Simulation summary

compound; symmetry; system; method; remark; top zone-centre optical mode [cm-1]
Hf₃TiSe₈; C2/m, #12; -; GGA-PBEsol; without LO-TO splitting; 254
CdZnSi₂SbP₃; P1, #1; -; LDA; without LO-TO splitting; 475
GaAl2BN4; P3m1; -; HSE; without LO-TO splitting; 1133
SrPtO₃; P6₃mc, #186; -; GGA-PBEsol; without LO-TO splitting; 639
SrMgPtGe₂; I4̄m2, #119; -; r²SCAN; without LO-TO splitting; 290
Y2Cu3Zn; Cm; -; MACE-MPA-0 (machine-learned potential); without LO-TO splitting; 186
Ti2ZnN; P63/mmc; +2% biaxial strain in the (0001) plane; PET-MAD-S 1.6 (machine-learned potential); without LO-TO splitting; 584
Cs3Li3Sb2; R-3m; -; r2SCAN+D3(BJ)-ATM; without LO-TO splitting; 461
FePdPt₂; P4/mmm, #123; -; N12; without LO-TO splitting; 212
Tl₂PBi; I4̄2d, #122; -; PET-OMAD-S (machine-learned potential); without LO-TO splitting; 266
In3GaN2As2; Amm2; -; PET-OMAD-S (machine-learned potential); without LO-TO splitting; 460
Zr₃AlC; Pm3̄m, #221; -; GGA-PBEsol; without LO-TO splitting; 609